Formula & Symmetry & Method & Result \\
\hline
Y4SbSe3 & I4/mmm, no. 139 & r²SCAN+rVV10 & DOS at the Fermi level (SOC included) 0.46 per eV per atom \\
Sc8CO3N4 & R-3m, no. 166 & DFT-r2SCAN & 2p orbital population per N atom (occupied states) 4.3; E_F-referenced center of mass of the occupied N 2p partial DOS -4.29 eV \\
Ba2YCu5S6 & C2/m, no. 12 & DFT-r2SCAN & minimum Cu–S interatomic distance 2.18 Å; minimum Y–S interatomic distance 2.72 Å; minimum Ba–S interatomic distance 3.18 Å \\
Mg2ScO2(PO4) & C2/c, no. 15 & DFT-r2SCAN & average Mg Bader charge 1.76 e; average Sc Bader charge 2.13 e; average P Bader charge 3.90 e; average O Bader charge -1.59 e \\
La3PSe2 & C2/m, no. 12 & r²SCAN+rVV10 & reflectance dip wavelength 660 nm; reflectance R(λ_dip) 7 % \\
potassium iron(III) sulfate & P-3, no. 147 & r²SCAN+U & m_n* parallel to the (001) plane 8.4 mₑ \\
La2Rh3IrSi4 & P-4m2, no. 115 & DFT-r2SCAN & mean Bader atomic volume of lanthanum 19.7 Å³; mean Bader atomic volume of rhodium 20.0 Å³; mean Bader atomic volume of iridium 22.4 Å³; mean Bader atomic volume of silicon 13.4 Å³ \\
AuAlS2 & C2/c, no. 15 & DFT-r2SCAN & splitting of the top two valence bands 1.39 eV \\
Ba3Sn2As4 & C2/c, no. 15 & DFT-r2SCAN & electronic band gap at the r2SCAN level without SOC 0.79 eV \\
Sr3CaIr8 & R3m, no. 160 & DFT-r2SCAN & mean Bader atomic volume of strontium 15.7 Å³; mean Bader atomic volume of calcium 12.3 Å³; mean Bader atomic volume of iridium 20.7 Å³ \\
BaMgSe2 & Cmcm, no. 63 & r²SCAN+rVV10 & hull distance 28 meV per atom; E_coh per atom 4.27 eV/atom; ρ_calc 4.52 g/cm^3 \\
ErAuIn & P-62m & DFT-r2SCAN & reflectance dip wavelength 480 nm; reflectance R(λ_dip) 45 % \\
Y6CoBi2 & P-62m, no. 189 & r²SCAN+SOC & MAE/V -0.0062 MJ/m³; MAE -0.0097 meV per magnetic atom; spin-only saturation magnetization μ₀M_s 0.16 T \\
Ba2Rh2Sn3 & C2/m, no. 12 & DFT-r2SCAN & maximum ρλ over the transport axes 34.4 ×10⁻¹⁶ Ω m² \\
Cu2GaS3 & Cc, no. 9 & DFT-r2SCAN & shear modulus G 31.8 GPa; elastic modulus (E) 85.0 GPa; Poisson coefficient 0.34; ρ_calc 4.46 g/cm^3; bulk modulus 86.1 GPa; universal anisotropy index (5G_V/G_R + K_V/K_R − 6) 1.0 \\
RbLaTeBr2 & Cmcm, no. 63 & r²SCAN+rVV10 shifted to the HSE06 gap & long-wavelength limit of the optical refractive index n_∞ 2.11; high-frequency dielectric constant 4.47; n(589 nm) 2.22; double refraction at long wavelengths 0.231; Δn(589 nm) 0.298; E_onset (direct absorption, α = 1/μm) 1.78 eV \\